Simulation summary

ScCr2 [P63/mmc]; BLYP; mean density of states in a window of roughly ±0.4 eV centred on EF: 1.393 states/eV per atom
Ge4S5Se3 [P1], at 4 GPa; LDA; computed electronic band gap: 0.00 eV